Calculated properties

Task: estimate the DFT (PBEsol) result for HfTaTi2N4 (space group Pmm2).
Answer: atomic volume 10.1 Å3/atom

Task: estimate the r2SCAN+rVV10 result for CrRh2 (space group P6_3/mmc) (+2% biaxial strain in the (11-20) plane).
Answer: atomic volume 13.3 Å3/atom